formula, case, functional, remark, result
"Cl2 adsorbed on hydroxylated hexagonal La2O3(0001), with 10.0 OH per nm²", "coverage 0.83 per nm², reacted: split into 2 × Cl (on La), 1 Cl-Cl bond opened", HSE06-D3//r2SCAN+rVV10, "not checked against measurements; one of several forms of this termination; the surface is metastable, as it has a lower form; other products may be lower", reactive adsorption energy from the gas (negative if exothermic) -2.20 eV
surface reaction RhF6(ads) + H(ads) → RhF5(ads) + HF(ads) on Al/Rh-terminated RhAl(110), -, RPBE//rev-vdW-DF2, this method puts whole depositions too far uphill, ΔE of reaction with adsorbates at infinite separation -2.39 eV
amorphous 1:4:1 indium-gallium-zinc oxide, "O atom (of a hydroxyl; neighbours Ga at 1.86 Å (which has 4 O), Zn at 1.99 Å (4 O); H at 0.984 Å; 0.98 Å from the defect) at interstitial H (charge -1; as a hydroxyl; nearest metals Ga at 2.4 Å, Zn at 2.5 Å, Zn at 2.5 Å, Ga at 2.8 Å and In at 3.0 Å)", DFT (r2SCAN), "such values missed their lab check; a learned potential made the glass; it may ionize in a larger cell; metals trap two of the electrons, and in HSE06 such forms are almost never as stable as charge +1", ¹⁷O quadrupolar coupling constant C_Q 6.66 MHz; asymmetry parameter of the nuclear quadrupole interaction 0.65
amorphous SiOCN with 11 at.% H (Si40O40N18C10H14 model), "one Xe atom, at one cell's bottleneck, in a ring of 9 Si, 6 N and 3 O atoms, centred 1.75 Å from the nearest atom of the undisturbed glass, closest contact Xe to H 2.48 Å", transition-state theory on r2SCAN+rVV10, not checked against measurements; the glass is a bond-switching model; may hold only below about 10^4 Pa; uncertain by an order of magnitude or more; a real film may be far more permeable, decimal logarithm of the permeability P (mol m⁻¹ s⁻¹ Pa⁻¹) of that simulation cell in the dilute-gas limit at 25 °C -55.5
the gas-phase reaction Si(CH3)3(N(CH3)2) + Si(NH2)4 → Si(CH3)3(NHSi(NH2)3) + HN(CH3)2, second reactant: a molecular model of an amino group; surface modeled: silicon nitride, PW6B95-D3(BJ)//ωB97X-D3(BJ), not checked against measurements, singlet TS enthalpy relative to isolated reactants (T = 298 K) 126.3 kJ/mol
"iPrOH adsorbed on Ge(100)-(2×1), with one H on each dimer atom", "coverage 0.78 per nm², intact", RPBE-D3//r2SCAN+rVV10, not checked against measurements, adsorption energy (negative if bound) -0.31 eV
magnesium aluminium oxide spinel, Ba dopant on a Mg site (Ba(Mg)), DD-RSH-CAM, a charge may not be stable; the host's gap may be too wide, (+4/+3) defect level above the top of the valence band 1.04 eV; (+4/+3) defect level below the bottom of the conduction band 8.19 eV
V_O with added Cl near the a-HfO2/a-In3GaZn2O8 interface, 0.1 Å into the amorphous HfO2 from interface 1, DFT (r2SCAN), one site in one model; shallow levels aren't counted, q for E_VBM ≤ E_F ≤ E_CBM in a-In3GaZn2O8 1 e
SiCl4 on an a-HfO2 slab with a surface density of 6.7 F per nm², "coverage 0.84 per nm², reacted: split into SiCl3 (on O) and Cl (on Hf), 1 Si-Cl bond opened", RPBE-D3//r2SCAN+rVV10, "not checked against measurements; one small patch, and a learned potential made the glass; the surface is metastable, as it has a lower form; other products may be lower", reactive adsorption energy from the gas (negative if exothermic) -0.82 eV
S replacing Si at the coincidence-lattice interface between Ti(0001) and Si-terminated CoSi2(111), "most stable site, one solute atom per 0.86 nm², matched at 7:12 surface cells, rotated by 10.9°, Ti strained by -2.2% and -2.2%", DFT (r2SCAN), "an idealized interface, with no sites tried inside the Ti; the partner has distorted; the host has moments that may be an artifact; the interface was relaxed in a higher electronic state", minimum S-Co distance from the solute 2.26 angstrom; minimum S-Ti distance from the solute 2.30 angstrom; minimum S-Si distance from the solute 2.85 angstrom; S solute charge from Bader analysis -1.34 e; Hirshfeld magnetic moment of the S solute 0.01 Bohr magnetons; S solute Voronoi volume 13.0 Å3
amorphous oxide of In and Zn in the atomic ratio 5:1, "O atom (bonded to 2 In and 1 Zn; to 3 In and 1 Zn without the defect; 1.77 Å from the defect) at an O vacancy (charge +2; the missing O was bonded to 2 In and 1 Zn; nearest metals In at 1.9 Å, Zn at 2.0 Å, In at 2.2 Å, In at 3.0 Å and In at 3.2 Å)", HSE06 on r2SCAN geometries, such values missed their lab check; a learned potential made the glass; the structure isn't a minimum in HSE06, ¹⁷O quadrupolar coupling constant C_Q -4.71 MHz
gaseous InH2Ph⁺, "doublet, cation of: dihydrido(phenyl)indium", ωB97X-D3(BJ), -, zero point energy (ZPE) 2.764 eV
wurtzite-type GaN with calcium substituted on 12.5% and zirconium on 12.5% of the cation sites, "stress-free, one quasi-random Ga36Ca6Zr6N48 cell", DFT-PBEsol, the same calculation in r2SCAN+rVV10 missed its lab check, "ordinary component of the high-frequency dielectric tensor, E ⊥ c 6.40; ε∞ (E ∥ c) 6.60"
interstitial O in amorphous Ga2O3, "at a site where it rests at charge 0 as a peroxide ion, with O bonded to Ga at 1.97 Å, Ga at 1.98 Å, and O bonded to Ga at 1.94 Å, Ga at 1.95 Å, Fermi level at the conduction band minimum, against ½O2", HISS, "a learned potential made the glass; not checked against measurements, and a related check on crystals missed; a single hole may be bound too weakly; one site in one model", "E_form, charge state -1 -0.71 eV"
gaseous CHFClBr⁻, "doublet, in loosely held pieces, anion of: bromochlorofluoromethane", ωB97X-D3(BJ), -, zero point energy (ZPE) 0.486 eV; lowest harmonic vibrational frequency 47 cm⁻¹; highest harmonic frequency 3004 cm⁻¹
electron-attachment-induced cleavage of vapor-phase InH3(C2H4) into neutral InH2(C2H4) and the atomic hydrogen anion, -, r2SCAN-D4//ωB97X-D3(BJ), not checked against measurements, thermochemical threshold E_th(0 K) 2.12 eV